DFT results

We ran transition-state theory on optB88-vdW//r2SCAN+rVV10 on tetrakis(dimethylamido)hafnium adsorbed on a full inhibitor layer of imidazole (bound by imidazole → C3H3N2* + ½ H2; 6.1 per nm²) on bare W(110) (1.48 nm² cell, gas at 10 Pa) (remark: not checked against measurements; with estimated vibrations) and found that its log10 θ_eq of the intact molecule at 250 °C, neglecting reactions is -7.8.
When (cyclopentadienyl)tris(dimethylamido)hafnium adsorbed on amorphous HfO₂ bearing 6.7 fluorine atoms per square nanometer (1.19 nm² supercell, gas pressure 10 Pa) is calculated with transition-state theory on ωB97M-V//r2SCAN+rVV10 (remark: not checked against measurements; one patch of a glass that a learned potential made; the slab has a lower form), the log10 θ_eq of the intact molecule at 250 °C, neglecting reactions is 0.0.